DFT results

Al(N(CH3)2)(MeCp) adsorbed on Al-terminated D023-ZrAl3(110) by rev-vdW-DF2 -> internal Al-N bond length of the adsorbate 1.97 Å, internal C-N bond length of the adsorbate 1.48 Å